Task: estimate the r2SCAN result for Ga2B2AsP3 (space group Pm).
Answer: enthalpy of formation -0.25 eV/atom

Task: estimate the PET-OMat-S (machine-learned potential) result for KLi2Sb (space group #225).
Answer: enthalpy of formation -0.49 eV/atom